r²SCAN ΔSCF predicts that a Zn atom (neighbours O at 1.93, 2.01 and 2.11 Å; H at 1.78 Å; nearest metal Ga at 2.79 Å; 1.66 Å from the defect) at an O vacancy holding one H (charge -1; as H on metal; the missing O was bonded to 2 In, 1 Ga and 1 Zn; nearest metals Zn at 1.7 Å, Ga at 1.7 Å, In at 2.0 Å, In at 2.3 Å and Zn at 3.2 Å) in amorphous InGaZnO4 (cooled at 3 K/ps) (remark: not checked against measurements; a learned potential made the glass; it may ionize in a larger cell; metals trap two of the electrons, and in HSE06 such forms are almost never as stable as charge +1; without the cell's charged background, about 0.2 eV higher per unit of positive charge) has a Zn 2p binding energy relative to the average for zinc in the defect-free film of 0.10 eV.
LAK ΔSCF on r²SCAN geometries gives the metal atom (of those within 4 Å) whose 1s level changes most at an O vacancy (charge +2) in amorphous In-Ga-Zn-O (In:Ga:Zn = 1:1:4) (remark: not checked against measurements; a learned potential made the glass; without the cell's charged background, about 0.2 eV higher per unit of positive charge; some sites include a lasting rearrangement of the glass) a Zn 2p core-level shift (CLS) averaged over the 7 sites with 3 O as bonded neighbours and referenced to the mean Zn binding energy in the defect-free film of 0.87 eV and a Zn 2p core-level shift (CLS) averaged over the 4 sites with 4 O as bonded neighbours and referenced to the mean Zn binding energy in the defect-free film of 0.41 eV.